Ruthenium replacing hafnium (RuHf) in baddeleyite-type hafnium(IV) oxide (μ_tot(q = 0) = 2 μB, μ_tot(q = -1) = 1 μB) was studied in DFT-r2SCAN (remark: such values missed their lab check), where its emission FWHM at 0 K for electron capture in charge state 0 equals 0.50 eV.
the gas-phase reaction Mg(NMe2)2 → MgH(NMe2) + MeN=CH2 was studied in transition-state theory on r2SCAN-D4//PBE0-D3(BJ) (remark: not checked against measurements; the saddle lies below the separated products), where its log10 k_uni (s⁻¹) in the high-pressure limit at 200 °C equals 1.9, its log10 k_uni (s⁻¹) in the high-pressure limit at 300 °C equals 4.0 and its log10 k_uni (s⁻¹) in the high-pressure limit at 400 °C equals 5.4.
CH3C-covered Ni-terminated δ-Ni2Si(100), indexed with b < a < c (1.05 nm² surface supercell) was studied in optB88-vdW//rev-vdW-DF2 (remark: not checked against measurements; lies above a mixture of thinner and denser layers in rev-vdW-DF2), where its mean formation energy per adsorbate at 3.8 per nm², against CH4(g) and H2(g) equals 2.41 eV and its mean formation energy per adsorbate at 6.7 per nm², against CH4(g) and H2(g) equals 2.40 eV.
Within harmonic transition-state theory on r2SCAN+rVV10//rev-vdW-DF2, the ligand dissociation step Al(CH3CH(CH2)CH3)Cl_ads → AlCl_ads + CH3CH(CH2)CH3_ads on the Al-terminated RuAl(100) slab (remark: the same calculation in rev-vdW-DF2 missed its lab check on barriers) is found to have a log10 of the forward rate constant in s⁻¹ at 200 °C of 2.5, a log10 of the forward rate constant in s⁻¹ at 300 °C of 4.3, a log10 of the forward rate constant in s⁻¹ at 400 °C of 5.6 and a log10 of the reverse reaction rate per site in s⁻¹ at unit coverages and 300 °C of 9.3.
the gas-phase reaction IrF5 → IrF4 + F was studied in a collision-limit estimate on r2SCAN-D4//PBE0-D3(BJ) with Lindemann falloff (remark: not checked against measurements), where its upper-limit log10 k (k in s⁻¹) at 300 °C with 100 Pa of N2 as bath gas equals -2.6.
An O atom (bonded to 3 In and 1 Ga; 3.31 Å from the defect) at interstitial H (charge +1; as a hydroxyl; nearest metals Zn at 2.4 Å, Ga at 2.5 Å, In at 2.6 Å, In at 2.9 Å and Ga at 3.0 Å) in non-crystalline In–Ga–Zn oxide with [In]:[Ga]:[Zn] = 3:2:1 was studied in LAK on r2SCAN geometries (remark: such values missed their lab check; a learned potential made the glass), where its C_Q(¹⁷O) equals -1.82 MHz.
Within r2SCAN-D4//ωB97X-D3(BJ), the gas-phase dissociative electron attachment e⁻ + Ti(SiMe3)Cl3 → TiCl3⁻ + SiMe3 (remark: not checked against measurements) is found to have a thermochemical threshold Eth(0 K) of 0.05 eV.
Within ωB97M(2)//PBE0-D3(BJ), the gas-phase reaction SiH3(NMe2) → SiH(NMe2) + H2 (remark: the same calculation in ωB97M-V missed its lab check) is found to have an enthalpy of activation, ΔH‡, at T = 298 K for one step of 262.9 kJ/mol.
Within ωB97M-V//ωB97X-D3(BJ), the gas-phase dissociative ionization e⁻ + TaCl4(OSiMe3) → TaCl3(OSiMe3)⁺ + Cl + 2 e⁻ (remark: not checked against measurements) is found to have a thermochemical threshold Eth(0 K) of 10.14 eV.
the splitting of the Si–O linkage of SiF3-OSi(NH2)3 (a molecular model of silicon oxynitride) by the OH⁻ anion in aqueous media (associative pathway, 3 additional explicit waters, etchant concentration 1 mol/L) was studied in LC-ωPBE-D3(BJ)/SMD//B3LYP-D4 (remark: this method missed its lab check), where its Gibbs free energy of the reactant complex relative to the separated reactants at 25 °C equals 39.1 kJ/mol, its Gibbs energy change from the separated reactants to the first intermediate (adduct) at 25 °C equals 17.7 kJ/mol, its ΔG(separated reactants → adduct Int2) at 25 °C equals -66.9 kJ/mol, its G(INT3, adduct) − G(separated reactants) at 25 °C equals -30.4 kJ/mol, its ΔG_IM4 relative to the sum of the isolated reactants (adduct, T = 25 °C) equals -44.9 kJ/mol and its Gibbs energy change from the separated reactants to the fifth transition state (Si–O bond rupture) at 25 °C equals -10.9 kJ/mol.
Within HSEsol, zinc replacing silicon (ZnSi) in low quartz (silicon(IV) oxide) (global-minimum configuration found for each charge state) (remark: not checked against measurements) is found to have a ΔV_rel (q = -2, EF = EV) of 10.9 Å^3, a relaxation volume ΔV_rel of the -2 charge state, Fermi energy at the conduction band edge of -22.4 Å^3, a rate of change of the formation energy with equibiaxial tensile strain in (001), charge -2, Fermi level at the top of the valence band of -57 meV/%, a dE_f/dε for uniaxial stress ∥ [100] (ε > 0 in tension, q = -2, EF = E_VBM, min. over orientations) of -37 meV/% and a maximum strain derivative of the defect formation energy over orientations, uniaxial tension along [100], charge state -2, Fermi level at the VBM of -3 meV/%.
the gas-phase dissociative electron attachment e⁻ + Hf(OMe)4(PH3) → Hf(OMe)3(PH3)⁻ (as loosely held pieces) + OCH3 was studied in r2SCAN-D4//ωB97X-D3(BJ) (remark: not checked against measurements), where its thermochemical threshold Eth(0 K) equals 4.57 eV.
A C atom (bonded to 3 H and C; one of 2 alike) of intact adsorbed iPrOH on adsorbate-free Cu (111) facet (θ = 1.14 nm⁻²) was studied in r2SCAN on r2SCAN+rVV10 geometries (remark: the hole is probably overscreened in this small cell), where its Bader atomic charge q(C) in the core-hole final state, hole charge counted equals -1.10 e and its increase in the adsorbate's Bader electron population with the core hole (an overestimate of the charge transfer) equals 0.29.
Within RPBE//rev-vdW-DF2, O loss from adsorbed MoO2 to give MoO* and O* on β-Mo2N(001) with Mo/N termination (remark: this method puts whole depositions too far uphill) is found to have a reaction energy for separately adsorbed reactants and products of 1.66 eV.
Within optB88-vdW//rev-vdW-DF2, the reaction Rh(EtCp)* + H* → Rh* + EtCpH* on Rh(111) (EtCpH: 1-ethylcyclopentadiene) (remark: the same calculation in rev-vdW-DF2 missed its lab check; the saddle is only one stage's, and another may be higher; DFT didn't follow the whole path) is found to have a reaction barrier referenced to the separately adsorbed reactants of 1.46 eV.
gaseous SiOCl⁺ (singlet, cation of: chlorooxosilicon) was studied in ωB97X-D3(BJ), where its harmonic vibrational frequency of mode 1 of 4 (ascending order) equals 212 cm^-1, its harmonic vibrational frequency of mode 2 of 4 (ascending order) equals 212 cm^-1, its harmonic vibrational frequency of mode 3 of 4 (ascending order) equals 622 cm^-1 and its harmonic vibrational frequency of mode 4 of 4 (ascending order) equals 1383 cm^-1.
Within r2SCAN-D4//ωB97X-D3(BJ), the gas-phase dissociative ionization e⁻ + Ru(Me-amd)(CO)2 → Ru(CO)2⁺ + Me-amd + 2 e⁻ (Me-amd: N,N'-dimethylacetamidinato) (remark: not checked against measurements) is found to have a thermochemical threshold Eth(0 K) of 11.51 eV.
the dissociation of adsorbed MoO2I2 into adsorbed MoOI2 and O on Mo(321) was studied in harmonic transition-state theory on optB88-vdW//rev-vdW-DF2 (remark: the same calculation in rev-vdW-DF2 missed its lab check on barriers; a bond is so stretched that an adsorbate may be little more than its pieces; it probably has a faster way to split; further bonds break past the saddle), where its log10 of the reverse reaction rate per site in s⁻¹ at unit coverages and 300 °C equals 5.1.
Cl on O's site in amorphous Ga-Zn oxide (Ga:Zn = 1:2) (at an O site originally bonded to Zn at 1.90 Å, Zn at 1.92 Å, Zn at 1.95 Å, Zn at 2.04 Å) was studied in HISS (remark: a learned potential made the glass; not checked against measurements; one site in one model; includes a lasting rearrangement of the glass), where its (+/-) charge transition level below the CBM equals -0.16 eV.
Within LAK on r2SCAN geometries, a Ga atom (bonded to 4 O; 3.33 Å from the defect) at interstitial H (charge +1; as a hydroxyl; nearest metals Zn at 2.5 Å, In at 2.8 Å, In at 2.8 Å, Ga at 3.0 Å and In at 3.1 Å) in amorphous InGaZnO4 cooled from the melt at 270 K/ps (remark: such values missed their lab check; a learned potential made the glass) is found to have a ⁷¹Ga quadrupolar coupling constant C_Q of 18.2 MHz.
the transition state for the gas-phase abstraction reaction MoO2I2 + H → MoO2I + HI (doublet-state reaction) was studied in ωB97X-D3(BJ), where its breaking Mo–I bond length equals 2.68 Å, its order of the breaking molybdenum-iodine bond from Mayer analysis equals 0.78, its forming H–I bond length equals 1.90 Å and its Mayer bond order between the bond-forming H and I atoms equals 0.40.
an added Al atom in a-Ti47N33O20 (starting positions at the largest voids, after relaxation, mean over sites) was studied in RPBE on r2SCAN geometries (remark: not checked against measurements; a learned potential made the glass), where its dissolution energy relative to bulk Al equals 0.40 eV.
Within scalar-relativistic r2SCAN, an isolated neutral Si–Au atom pair (lowest of the calculated electronic states) is found to have a gap from the lowest to the next electron configuration found with the atoms 1.2 Å apart of 0.15 eV, a gap from the lowest to the next electron configuration found with the atoms 1.3 Å apart of 0.59 eV and a gap from the lowest to the next electron configuration found with the atoms 1.4 Å apart of 0.89 eV.
Within optB88-vdW//rev-vdW-DF2, the reaction Al(N(CH3)2)2I* → Al(N(CH3)2)2* + I* on Al-terminated Al3Ta(110) (remark: the same calculation in rev-vdW-DF2 missed its lab check; the top lies below the separated reactants or products) is found to have an Ea from the adsorbed reactant of 0.45 eV and a transition-state energy relative to the gas-phase reactant of -2.78 eV.
the pre-reactive complex for gas-phase ligand exchange between TaBr5 and AlI3 to form TaBr4I and AlBrI2 (singlet spin state) was studied in r2SCAN-D4//ωB97X-D3(BJ) (remark: not checked against measurements), where its H − H(separated reactants) at 298 K equals -39.0 kJ/mol.
a Ga dangling bond (backed by three N) with added Cl near the interface of Al2O3 on Al0.25Ga0.75N(0001) (d = 0.8 Å into Al0.25Ga0.75N, interface 1: Ga-polar Al0.25Ga0.75N(0001)/Al2O3) was studied in HISS (remark: one site in one model; a metastable level in HSE06; a lower structure may be missing; the same calculation in HSE06 missed its lab check), where its energy of the +1/0 transition level relative to the valence-band edge of Al0.25Ga0.75N equals 0.36 eV.
Within transition-state theory on r2SCAN+rVV10 (no better than guessing on published processes), the initial uptake of TiCl4 with no inhibitor on pair of bare Ru(0001) and, as its reference, amorphous TiO2 with 4.1 OH/nm² (gas-phase precursor at a pressure of 10 Pa) (remark: this method missed its lab check on sticking probabilities; first steps on ideal surfaces, not a film's selectivity; one patch of a glass that a learned potential made; this approach missed its lab check on selectivity; uptake on Ru(0001) may be too high; uptake on TiO2 may be too high) is found to have a lg of the substrate-to-substrate uptake rate ratio, Ru(0001) divided by TiO2, T = 150 °C of 0.0, a lg of the substrate-to-substrate uptake rate ratio, Ru(0001) divided by TiO2, T = 250 °C of 0.0 and a lg of the substrate-to-substrate uptake rate ratio, Ru(0001) divided by TiO2, T = 350 °C of 0.0.
the elementary step H2O(ads) + Br(ads) → HBr(ads) + OH(ads) on the Si-terminated (110) surface of Mo3Si was studied in rev-vdW-DF2, where its O-H separation at the saddle point for the dissociating bond equals 2.63 Å, its transition-state H–Br distance for the bond being formed equals 1.45 Å, its modulus of the imaginary harmonic frequency of the transition structure on a rigid slab equals 107 cm^-1, its net charge on the adsorbate at the saddle point (Bader partitioning) equals -0.76 e and its zero-point vibrational energy correction to the forward reaction barrier equals -0.12 eV.
the gas-phase dissociative electron attachment e⁻ + SiH2Me2 → SiH2Me⁻ + CH3 was studied in ωB97M-V//ωB97X-D3(BJ) (remark: not checked against measurements), where its thermochemical threshold Eth(0 K) equals 2.72 eV.
RuO4 adsorbed on a full inhibitor layer of butylphosphonic acid (bound by BuPO3H2 → PC4H10O3* + ½ H2; 5.6 per nm²) on bare TiN(100) (1.78 nm² cell, gas at 10 Pa) was studied in transition-state theory on rev-vdW-DF2//r2SCAN+rVV10 (remark: not checked against measurements; its electronic state is in doubt; the adsorbed precursor is ionized, so this holds only at about one per cell; with estimated vibrations), where its log10(equilibrium coverage) of the molecularly adsorbed species at 250 °C, as a fraction of sites and with reactions neglected equals -5.9.
An O atom (bonded to 2 In and 2 Zn; 3.21 Å from the defect) at an O vacancy holding one H (charge +1; as H on metal; the missing O was bonded to 3 In; nearest metals In at 2.1 Å, In at 2.2 Å, In at 2.6 Å, Zn at 3.3 Å and Zn at 3.5 Å) in amorphous In-Ga-Zn oxide (In:Ga:Zn = 3:1:2) was studied in HSE06 on r2SCAN geometries (remark: such values missed their lab check; a learned potential made the glass), where its C_Q(¹⁷O) equals 4.00 MHz.
Within scalar-relativistic r2SCAN, an isolated neutral Be–Sb atom pair (lowest of the calculated electronic states) is found to have a highest occupied orbital eigenvalue εH at 0.4 Å of -5.86 eV, a highest occupied orbital eigenvalue εH at 0.45 Å of -6.50 eV, a highest occupied orbital eigenvalue εH at 0.5 Å of -7.22 eV, a highest occupied orbital eigenvalue εH at 0.6 Å of -6.56 eV, a highest occupied orbital eigenvalue εH at 0.7 Å of -6.84 eV and a highest occupied orbital eigenvalue εH at 0.8 Å of -6.88 eV.